Relaxed structures from a DFT study of NbN (Fm-3m); under a constant hydrostatic pressure of 4 GPa, in shear on (110) along [1-10]

They can include metastable forms, forms that only their symmetry keeps from distorting, and reference structures, such as a clean host or a free molecule. Many lattices were held, and may come from another functional.

The crystal (NbN), relaxed in r2SCAN with the lattice free, under a hydrostatic pressure of 4 GPa:
{"group": "Fm-3m", "cell": {"a": 4.393}, "sites": [["N", "4b", 0, 0, 0.5], ["Nb", "4a", 0, 0, 0]]}

The crystal (NbN), relaxed in r2SCAN with its shear strain held at 1.4% and its other strains free, under a hydrostatic pressure of 4 GPa:
{"group": "C2/m", "cell": {"a": 4.364, "b": 4.393, "c": 3.107, "beta": 134.58}, "sites": [["N", "2b", 0, 0.5, 0], ["Nb", "2a", 0, 0, 0]]}

The crystal (NbN), relaxed in r2SCAN with its shear strain held at 3.5% and its other strains free, under a hydrostatic pressure of 4 GPa:
{"group": "C2/m", "cell": {"a": 4.323, "b": 4.391, "c": 3.104, "beta": 133.86}, "sites": [["N", "2b", 0, 0.5, 0], ["Nb", "2a", 0, 0, 0]]}

The crystal (NbN), relaxed in r2SCAN with its shear strain held at 7% and its other strains free, under a hydrostatic pressure of 4 GPa:
{"group": "C2/m", "cell": {"a": 4.265, "b": 4.387, "c": 3.095, "beta": 132.44}, "sites": [["N", "2b", 0, 0.5, 0], ["Nb", "2a", 0, 0, 0]]}

The crystal (NbN), relaxed in r2SCAN with its shear strain held at 10.5% and its other strains free, under a hydrostatic pressure of 4 GPa:
{"group": "C2/m", "cell": {"a": 4.223, "b": 4.373, "c": 3.088, "beta": 130.84}, "sites": [["N", "2b", 0, 0.5, 0], ["Nb", "2a", 0, 0, 0]]}

The crystal (NbN), relaxed in r2SCAN with its shear strain held at 14% and its other strains free, under a hydrostatic pressure of 4 GPa:
{"group": "C2/m", "cell": {"a": 4.195, "b": 4.355, "c": 3.082, "beta": 129.12}, "sites": [["N", "2b", 0, 0.5, 0], ["Nb", "2a", 0, 0, 0]]}

The crystal (NbN), relaxed in r2SCAN with its shear strain held at 21% and its other strains free, under a hydrostatic pressure of 4 GPa:
{"group": "C2/m", "cell": {"a": 4.18, "b": 4.315, "c": 3.016, "beta": 124.43}, "sites": [["N", "2b", 0, 0.5, 0], ["Nb", "2a", 0, 0, 0]]}

The crystal (NbN), relaxed in r2SCAN with its shear strain held at 17.5% and its other strains free, under a hydrostatic pressure of 4 GPa:
{"group": "C2/m", "cell": {"a": 4.181, "b": 4.334, "c": 3.058, "beta": 126.96}, "sites": [["N", "2b", 0, 0.5, 0], ["Nb", "2a", 0, 0, 0]]}

The crystal (NbN), relaxed in PBEsol with the lattice free, under a hydrostatic pressure of 4 GPa:
{"group": "Fm-3m", "cell": {"a": 4.363}, "sites": [["N", "4b", 0, 0, 0.5], ["Nb", "4a", 0, 0, 0]]}

The crystal (NbN), relaxed in PBEsol with its shear strain held at 1.4% and its other strains free, under a hydrostatic pressure of 4 GPa:
{"group": "C2/m", "cell": {"a": 4.334, "b": 4.363, "c": 3.085, "beta": 134.58}, "sites": [["N", "2b", 0, 0.5, 0], ["Nb", "2a", 0, 0, 0]]}

The crystal (NbN), relaxed in PBEsol with its shear strain held at 3.5% and its other strains free, under a hydrostatic pressure of 4 GPa:
{"group": "C2/m", "cell": {"a": 4.294, "b": 4.361, "c": 3.083, "beta": 133.85}, "sites": [["N", "2b", 0, 0.5, 0], ["Nb", "2a", 0, 0, 0]]}

The crystal (NbN), relaxed in PBEsol with its shear strain held at 7% and its other strains free, under a hydrostatic pressure of 4 GPa:
{"group": "C2/m", "cell": {"a": 4.237, "b": 4.355, "c": 3.075, "beta": 132.44}, "sites": [["N", "2b", 0, 0.5, 0], ["Nb", "2a", 0, 0, 0]]}

The crystal (NbN), relaxed in PBEsol with its shear strain held at 10.5% and its other strains free, under a hydrostatic pressure of 4 GPa:
{"group": "C2/m", "cell": {"a": 4.196, "b": 4.341, "c": 3.071, "beta": 130.89}, "sites": [["N", "2b", 0, 0.5, 0], ["Nb", "2a", 0, 0, 0]]}

The crystal (NbN), relaxed in PBEsol with its shear strain held at 14% and its other strains free, under a hydrostatic pressure of 4 GPa:
{"group": "C2/m", "cell": {"a": 4.169, "b": 4.324, "c": 3.07, "beta": 129.25}, "sites": [["N", "2b", 0, 0.5, 0], ["Nb", "2a", 0, 0, 0]]}

The crystal (NbN), relaxed in PBEsol with its shear strain held at 21% and its other strains free, under a hydrostatic pressure of 4 GPa:
{"group": "C2/m", "cell": {"a": 4.143, "b": 4.289, "c": 3.038, "beta": 125.24}, "sites": [["N", "2b", 0, 0.5, 0], ["Nb", "2a", 0, 0, 0]]}

The crystal (NbN), relaxed in PBEsol with its shear strain held at 24.5% and its other strains free, under a hydrostatic pressure of 4 GPa:
{"group": "C2/m", "cell": {"a": 4.183, "b": 4.249, "c": 2.929, "beta": 121.3}, "sites": [["N", "2b", 0, 0.5, 0], ["Nb", "2a", 0, 0, 0]]}

The crystal (NbN), relaxed in PBEsol with its shear strain held at 17.5% and its other strains free, under a hydrostatic pressure of 4 GPa:
{"group": "C2/m", "cell": {"a": 4.15, "b": 4.306, "c": 3.06, "beta": 127.39}, "sites": [["N", "2b", 0, 0.5, 0], ["Nb", "2a", 0, 0, 0]]}

The crystal (NbN), relaxed in RPBE with the lattice free, under a hydrostatic pressure of 4 GPa:
{"group": "Fm-3m", "cell": {"a": 4.422}, "sites": [["N", "4b", 0, 0, 0.5], ["Nb", "4a", 0, 0, 0]]}

The crystal (NbN), relaxed in RPBE with its shear strain held at 1.4% and its other strains free, under a hydrostatic pressure of 4 GPa:
{"group": "C2/m", "cell": {"a": 4.392, "b": 4.422, "c": 3.127, "beta": 134.58}, "sites": [["N", "2b", 0, 0.5, 0], ["Nb", "2a", 0, 0, 0]]}

The crystal (NbN), relaxed in RPBE with its shear strain held at 3.5% and its other strains free, under a hydrostatic pressure of 4 GPa:
{"group": "C2/m", "cell": {"a": 4.352, "b": 4.42, "c": 3.125, "beta": 133.87}, "sites": [["N", "2b", 0, 0.5, 0], ["Nb", "2a", 0, 0, 0]]}

The crystal (NbN), relaxed in RPBE with its shear strain held at 7% and its other strains free, under a hydrostatic pressure of 4 GPa:
{"group": "C2/m", "cell": {"a": 4.295, "b": 4.413, "c": 3.119, "beta": 132.48}, "sites": [["N", "2b", 0, 0.5, 0], ["Nb", "2a", 0, 0, 0]]}

The crystal (NbN), relaxed in RPBE with its shear strain held at 10.5% and its other strains free, under a hydrostatic pressure of 4 GPa:
{"group": "C2/m", "cell": {"a": 4.254, "b": 4.398, "c": 3.117, "beta": 130.96}, "sites": [["N", "2b", 0, 0.5, 0], ["Nb", "2a", 0, 0, 0]]}

The crystal (NbN), relaxed in RPBE with its shear strain held at 14% and its other strains free, under a hydrostatic pressure of 4 GPa:
{"group": "C2/m", "cell": {"a": 4.226, "b": 4.378, "c": 3.12, "beta": 129.4}, "sites": [["N", "2b", 0, 0.5, 0], ["Nb", "2a", 0, 0, 0]]}

The crystal (NbN), relaxed in RPBE with its shear strain held at 21% and its other strains free, under a hydrostatic pressure of 4 GPa:
{"group": "C2/m", "cell": {"a": 4.197, "b": 4.341, "c": 3.104, "beta": 125.67}, "sites": [["N", "2b", 0, 0.5, 0], ["Nb", "2a", 0, 0, 0]]}

The crystal (NbN), relaxed in RPBE with its shear strain held at 24.5% and its other strains free, under a hydrostatic pressure of 4 GPa:
{"group": "C2/m", "cell": {"a": 4.205, "b": 4.316, "c": 3.065, "beta": 123.15}, "sites": [["N", "2b", 0, 0.5, 0], ["Nb", "2a", 0, 0, 0]]}

The crystal (NbN), relaxed in RPBE with its shear strain held at 17.5% and its other strains free, under a hydrostatic pressure of 4 GPa:
{"group": "C2/m", "cell": {"a": 4.207, "b": 4.359, "c": 3.119, "beta": 127.69}, "sites": [["N", "2b", 0, 0.5, 0], ["Nb", "2a", 0, 0, 0]]}
